[r2SCAN+rVV10] Cd(0001) on Hf-ended SrHfO3(010) (orthorhombic perovskite structure): equilibrium interface separation d_eq = 2.63 angstrom